First-principles data

- HfIn (P4/mmm), (101) surface: r2SCAN work function 4.23 eV
- A15 Mo3Ir, (111)-oriented surface: PBEsol work function 4.37 eV
- dizirconium silicide (I4/mcm, #140), (111)-oriented surface: PBEsol work function 3.74 eV
- Fe3Co (P4/mmm), (211) surface: r2SCAN work function 4.34 eV
- Cu5Au4Al (P-1, #2), (001)-oriented surface: r2SCAN work function 4.67 eV
- TaVW (Imma, #74), (001)-oriented surface: r2SCAN work function 3.91 eV
- Fe2Al13 (P-1, #2), (023)-oriented surface: r2SCAN work function 4.07 eV
- Na2AgIn2 (R-3m), (0001) surface: r2SCAN work function 2.20 eV
- TiS (P-6m2), (11-22) surface: r2SCAN+rVV10 work function 3.13 eV
- Hf5Pb3B (P6_3/mcm, #193), (10-10)-oriented surface: r2SCAN work function 4.26 eV
- Hf5Ga3 (P63/mcm), (11-22) surface: r2SCAN work function 3.99 eV
- FeIr3 (I4/mmm), (213) surface: r2SCAN work function 4.94 eV
- Ho3Cu7Si4 (C2/m, #12), (100)-oriented surface: r2SCAN work function 3.70 eV
- NbRh (P2/m, #10), (001)-oriented surface: r2SCAN work function 4.51 eV
- FeCo3Ni3 (P6_3/m, #176), (0001)-oriented surface: r2SCAN work function 4.95 eV
- Lu5Si3N (P63/mcm), (10-12) surface: r2SCAN work function 2.99 eV